- gas-phase reaction Al(N(CH3)2)2(EtCp) → AlH(N(CH3)2)(EtCp) + CH3NCH2: rev-vdW-DF2//PBE0-D3(BJ) (remark: the same calculation in ωB97M-V missed its lab check on main-group barriers) activation enthalpy at 298 K (one step) 147.9 kJ/mol
- wurtzite AlN (P63mc), interstitial P, charge -1, no free-carrier scattering, averaged over directions: HSE06 (partly with r²SCAN force constants) + T-matrix and Boltzmann transport (remark: the same calculation in r2SCAN missed its lab check on dopants that give free carriers; the defect's scattering is probably a little low) lattice thermal conductivity at 300 K (1e17 defects/cm³) 337 W/(m K), lattice thermal conductivity at 300 K (1e18 defects/cm³) 316 W/(m K), lattice thermal conductivity at 300 K (1e19 defects/cm³) 226 W/(m K), lattice thermal conductivity at 300 K (1e20 defects/cm³) 91.0 W/(m K)